{"compound": "Rb4K4Ag4AsP3", "space_group": "Cm", "method": "r2SCAN", "excess enthalpy over a mechanical mixture of P21/m RbKAgP and P21/m RbKAgAs [meV per atom]": 0.559}
{"compound": "Rb2K2Ag2AsP", "space_group": "Pm", "method": "WC", "remark": "doubtful: it includes the strain energy of another functional's geometry", "excess enthalpy over a mechanical mixture of P21/m RbKAgP and P21/m RbKAgAs [meV per atom]": 0.605}